Simulation summary

Q: What does PBEsol molecular dynamics give for one impact of a neutral 14.3 eV Xe atom on bare Pt(111) slab (θi = 45° from the normal, impact parameters b1 = 0.44 Å and b2 = 1.89 Å (both top-layer Pt), Ts = 0 K) (remark: not checked against measurements; one trajectory, not a mean)?
A: The greatest depth of the Xe (below the host's highest atom, negative above it) is -1.56 Å and the greatest recoil energy of any of the slab's atoms is 6.29 eV.

Q: What does HSE06 give for YNiGe in Pnma (r2SCAN-relaxed structure, b < a < c)?
A: The mean Fermi velocity is 5.46 ×10⁵ m/s.